DFT results

When CaV2As2 (No. 164) (+1.5% biaxial strain in the (0001) plane) is calculated with rSCAN, the electronic density of states near the Fermi level (within about 0.2 eV) is 0.451 states/eV per atom.
We ran DFT-PBE on Hf4CN3 (No. 65) (+0.75% uniaxial strain along [010]) and found that its electronic density of states near the Fermi level (within about 0.2 eV) is 0.236 states/eV per atom.
We ran DFT-PBE on PbGe7 (No. 156) and found that its electronic density of states near the Fermi level (within about 0.2 eV) is 0.141 states/eV per atom.
When WTiSi2 (No. 26) (-2% uniaxial strain along [001]) is calculated with DFT-PBE, the electronic density of states near the Fermi level (within about 0.2 eV) is 0.673 states/eV per atom.